Calculated properties

α-cristobalite SiO2(101) with 4.9 single silanols per nm², reaction O-H* + InMe3 → O-InMe2* + CH4 (first ligand exchange), 1.63 nm² cell by ωB97M-V//r²SCAN+rVV10 with a CCSD(T) cluster correction (remark: not checked against measurements) => precursor-state adsorption energy before reaction (negative = bound) -0.85 eV, energy of the separated products relative to the separated reactants -1.88 eV, energy of the adsorbed products relative to the separated reactants, before desorption -2.06 eV, energy of desorption of the gaseous product 0.17 eV